MgHfPdIn (space group F-43m) by HSE -> heat of formation -0.4 eV atom⁻¹
LuZr3In2 (space group P-3m1) by LDA -> heat of formation -0.3 eV atom⁻¹
LaAgSn (space group P6_3mc) by GGA-PBEsol -> heat of formation -0.7 eV atom⁻¹
Sc3TiIn4 (space group I4/mmm) by optB88-vdW (remark: doubtful: it includes the strain energy of another functional's geometry) -> heat of formation -0.3 eV atom⁻¹
Pb3Be2S5 (space group R-3m) by r²SCAN -> heat of formation -0.5 eV atom⁻¹
Ti7Ir (space group Pm-3) by r²SCAN -> heat of formation -0.2 eV atom⁻¹
MoNi5 (space group P-62m) by vdW-DF-cx -> heat of formation -0.1 eV atom⁻¹
Sn2InN (space group R3m) by AM05 (remark: doubtful: it includes the strain energy of another functional's geometry) -> heat of formation 0.2 eV atom⁻¹
Co2Sn3 (space group P-3m1) by GGA-PBEsol -> heat of formation -0.1 eV atom⁻¹
Ba2SrO3 (space group Immm) by BEEF-vdW -> heat of formation -2.7 eV atom⁻¹
SrPt2 (space group Fd-3m) by r²SCAN -> heat of formation -0.9 eV atom⁻¹
Na2KPO4 (space group I-42m) by GGA-PBEsol -> heat of formation -2.2 eV atom⁻¹
RbLaS2 (space group R3m) by r²SCAN -> heat of formation -2.2 eV atom⁻¹
AlSiP (space group P3m1) by GGA-PBEsol -> heat of formation -0.3 eV atom⁻¹
Mg2Zn3Se3TeS (space group Cm) by GGA-PBEsol -> heat of formation -0.8 eV atom⁻¹
VN2F4 (space group P-1) by vdW-DF2 -> heat of formation -2.1 eV atom⁻¹